DFT results

monoclinic BaAu3Si [P21/m], As_Si, 1 out of 6 by HSE -> substitution energy 0.1 eV
ilmenite-type ZnSnO3 [R-3], Rh substituting for Zn, 1 in 8 by GGA-PBEsol (remark: doubtful: a missing or small moment may come from starting with too little spin, or none) -> substitution energy 3.1 eV
BaCu2O2 [I41/amd], Hf substituting for Cu, 1 in 12 by r²SCAN+D3(BJ) -> substitution energy 0.2 eV
tetragonal PdPt3S4 [P42/m], Bi_S, 1 out of 16 by PET-MAD-S 1.6 (machine-learned potential) -> substitution energy 2.3 eV
monoclinic Ti2Nb4N3 [Cm], Sb_Nb (site 3 of 3), 1 out of 12 by r²SCAN -> substitution energy 3.7 eV
trigonal Na2RuF6 [P-31m], Cd_Na, 1 out of 6 by r²SCAN (remark: doubtful: the reference from which the result counts may be unsound) -> substitution energy 1.5 eV
paraelectric SbSI, Cd_Sb, 1 out of 8 by optB88-vdW (remark: doubtful: it includes the strain energy of another functional's geometry) -> substitution energy 0.8 eV
tetragonal ZnGa2O4 [I41/amd], Pd_Ga, 1 out of 8 by WC (remark: doubtful: it includes the strain energy of another functional's geometry) -> substitution energy 4.5 eV
MgInAlTe4 [I-4], Hf substituting for In, 1 in 5 by HSE (remark: doubtful: it includes the strain energy of another functional's geometry) -> substitution energy 0.4 eV
monoclinic ordered In0.75Ga0.25Te0.25Se0.75 [Cm], S_Te (next to 3 In), 1 out of 6 by SOGGA11 (remark: doubtful: it includes the strain energy of another functional's geometry) -> substitution energy -0.7 eV
ZrPt2Ag [I4/mmm], Ga substituting for Pt, 1 in 16 by GGA-PBEsol -> substitution energy 1.1 eV
Ga2Al3PAs4 [R3m], Zn substituting for Al (site 2 of 3), 1 in 21 by vdW-DF-cx (remark: doubtful: it includes the strain energy of another functional's geometry) -> substitution energy 1.2 eV
diamond cubic Sn, Be_Sn, 1 out of 32 by PET-OMat-S (machine-learned potential) -> substitution energy 0.8 eV
wurtzite ZnTe, Sn_Zn, 1 out of 18 by PET-MAD-S 1.6+D3(BJ) (machine-learned potential) -> substitution energy 1.8 eV
Ca3Ag2Zn [C2/m], Li substituting for Ag, 1 in 8 by GGA-PBEsol -> substitution energy 0.5 eV
Ta7VC8 [P-1], N substituting for C (site 4 of 4), 1 in 16 by GGA-PBEsol -> substitution energy -1.2 eV
Ti3Sn [Pm-3m], Lu substituting for Ti, 1 in 24 by HSE -> substitution energy 0.5 eV
trigonal Pd2Au7 [P-31m], Ni_Au (next to 6 Au and 6 Pd), 1 out of 21 by GGA-PBEsol -> substitution energy 0.6 eV
cubic Ba2LaRhO6 [Fm-3m], N_O, 1 out of 18 by GGA-PBEsol (remark: doubtful) -> substitution energy 3.9 eV
trigonal HfSnS2Se2 [P3m1], Cl_Se (site 2 of 4), 1 out of 16 by r²SCAN+D3(BJ)-ATM -> substitution energy -0.6 eV
LiAuP2 [Cc], Zn substituting for Au, 1 in 10 by r²SCAN -> substitution energy 0.8 eV
β-FeSi2, Zr_Fe (site 2 of 2), 1 out of 16 by r²SCAN+rVV10 -> substitution energy 3.2 eV
chalcopyrite CdGeAs2, Sn_Cd, 1 out of 8 by GGA-PBEsol (remark: doubtful) -> substitution energy 1.0 eV
rhombohedral BeHgZn2S4 [R3m], Cd_Zn (site 2 of 2), 1 out of 8 by LDA (remark: doubtful: it includes the strain energy of another functional's geometry) -> substitution energy 0.6 eV
orthorhombic HfWSi [Pnma], In_Si, 1 out of 8 by GGA-PBEsol -> substitution energy 2.7 eV
trigonal ordered W0.75Mo0.25SSe0.5Te0.5 [P3m1], As_S (site 4 of 4), 1 out of 16 by r²SCAN+D3(BJ)-ATM (remark: doubtful: it includes the strain energy of another functional's geometry) -> substitution energy 1.7 eV
NiCu2Al3 [P4/mmm], Au substituting for Cu, 1 in 8 by LDA (remark: doubtful: it includes the strain energy of another functional's geometry) -> substitution energy -0.1 eV
orthorhombic Pd8InGa2 [Immm], Ni_Pd (next to 2 Ga, 2 In and 7 Pd), 1 out of 24 by GGA-PBEsol -> substitution energy 0.7 eV
CaMgSc4O8 [R3m], Cd substituting for Sc (4-fold site), 1 in 16 by HSE (remark: doubtful: it includes the strain energy of another functional's geometry) -> substitution energy 8.6 eV
monoclinic In3Al4As4Sb3 [Cm], Ge_Al (site 4 of 4), 1 out of 12 by LDA (remark: doubtful: it includes the strain energy of another functional's geometry) -> substitution energy 1.0 eV
β′-Mg9Si5, Li_Mg (4-fold site), 1 out of 18 by optPBE-vdW (remark: doubtful: it includes the strain energy of another functional's geometry) -> substitution energy -0.1 eV
Cr4Fe5 [I4/mmm], V substituting for Cr, 1 in 12 by MACE-MPA-0 (machine-learned potential) -> substitution energy -0.5 eV